compound, system, functional, remark, result
GaAlAs₂ (P-4m2) containing 1.4×10²¹ Cd atoms/cm³ in place of 12.5% of the Ga atoms, "chemically ordered alloy, periodic neutral impurities, r2SCAN lattice of the undoped host, spin-orbit coupling neglected", HSE06 on r2SCAN geometries, not checked against measurements, "dopant scattering potential for holes (rms matrix element times cell volume, between states 0.78 Å⁻¹ apart and 0.23 eV from the band edge) 94 eV Å³"
GaAlAs2 (P-4m2) with Zn on 6.25% of the Ga sites (6.8×10²⁰ cm⁻³), "ordered alloy, periodic array of neutral dopants, at the undoped r2SCAN lattice, no spin-orbit coupling", LAK on r2SCAN geometries, not checked against measurements, "dopant scattering potential for holes (rms matrix element times cell volume, between states 0.55 Å⁻¹ apart and 0.21 eV from the band edge) 9 eV Å³"
ZnTe (F-43m) with Li on 3.12% of the Zn sites (5.6×10²⁰ cm⁻³), "periodic array of neutral dopants, at the undoped r2SCAN+rVV10 lattice, no spin-orbit coupling", r2SCAN, not checked against measurements, "dopant scattering potential for holes (rms matrix element times cell volume, between states 0.52 Å⁻¹ apart and 0.21 eV from the band edge) 28 eV Å³"
InAlP2 (P-4m2) with Zn on 12.5% of the Al sites (1.4×10²¹ cm⁻³), "ordered alloy, periodic array of neutral dopants, at the undoped r2SCAN lattice, no spin-orbit coupling", r2SCAN, not checked against measurements, "dopant scattering potential for holes (rms matrix element times cell volume, between states 0.78 Å⁻¹ apart and 0.21 eV from the band edge) 55 eV Å³"